Computed values

w-AlN, defect pair of a Hf substitutional on Al and an O substitutional on N, charge -1, spin 1/2, about Cs symmetry, nucleus: Al with 3 N at 1.94 to 1.96 Å, 2.7 Å from the atom with the most spin
functional: PBEsol on HSE06 geometries
quadrupole coupling eQVzz/h of ²⁷Al: -9.37 MHz
net spin on the atom (in its Voronoi cell): 0.118 electrons

alpha-Al₂O₃, Co interstitial defect, charge +2, spin 3/2, about Ci symmetry, nucleus: Al with 6 O at 1.81 to 2.08 Å, 2.84 Å from the atom with the most spin, mean of 2 alike
functional: DD-PBE0 on HSE06 geometries
quadrupole coupling eQVzz/h of ²⁷Al: -2.68 MHz
net spin on the atom (in its Voronoi cell): -0.001 electrons